{"formula": "a Ga vacancy with added 3 H near the interface of amorphous Al2O3 on amorphous InGaZnO4", "case": "2.2 Å into the amorphous InGaZnO4 from interface 1", "xc": "HISS", "remark": "one site in one model; includes a wider rearrangement of the stack; an unsure charge correction; not checked against measurements", "energy released on binding 3 free H atoms, for EF = E_VBM of amorphous InGaZnO4 [eV]": 14.87}
{"formula": "a Ga vacancy with added 3 H near the interface of Al2SiO5 on GaN(0001)", "case": "3.5 Å into the GaN from interface 1, the Ga face, (0001), of GaN against Al2SiO5", "xc": "HISS", "remark": "one site in one model; the defect moves or rebonds away from this site; includes a wider rearrangement of the stack; an unsure charge correction; its depth differs with its charge; not checked against measurements", "energy required to remove 3 H as free atoms, with the charge staying at +4 [eV]": 11.09, "energy required to remove 3 H as free atoms, with the charge staying at +3 [eV]": 10.34, "energy required to remove 3 H as free atoms, with the charge staying at +2 [eV]": 10.02, "E_bind (positive = bound) referenced to 3 H atoms in vacuum, EF = EV of GaN [eV]": 14.16}
{"formula": "V_GaH_3 complex near the Al2O3/GaN(0001) interface", "case": "distance from interface 1 0.8 Å, within GaN, (0001) Ga-face in contact with Al2O3", "xc": "HISS", "remark": "one site in one model; the defect moves or rebonds away from this site; includes a wider rearrangement of the stack; an unsure charge correction; not checked against measurements", "energy required to remove 3 H as free atoms, with the charge staying at +4 [eV]": 11.51, "binding energy relative to 3 atomic H (positive if bound), Fermi level at the center of the GaN bandgap [eV]": 13.92}
{"formula": "Ga vacancy with added 3 H near the interface of Al2O3 on As-terminated In0.5Ga0.5As(001)", "case": "interface 1 (Al2O3 on the upper As-terminated In0.5Ga0.5As(001) face), 5.4 Å into the In0.5Ga0.5As", "xc": "r2SCAN", "remark": "one site in one model; the defect moves or rebonds away from this site; not checked against measurements", "energy required to remove 3 H as free atoms, with the charge staying at +2 [eV]": 7.49, "energy required to remove 3 H as free atoms, with the charge staying at +1 [eV]": 7.22, "energy required to remove 3 H as free atoms, with the charge staying at 0 [eV]": 8.47, "E_bind (positive = bound) referenced to 3 H atoms in vacuum, EF = EV of In0.5Ga0.5As [eV]": 7.90, "binding energy relative to 3 atomic H (positive if bound), Fermi level at the center of the In0.5Ga0.5As bandgap [eV]": 8.00, "Eb relative to 3 isolated H atoms (Eb > 0 if bound), EF at the conduction band minimum of In0.5Ga0.5As [eV]": 8.09}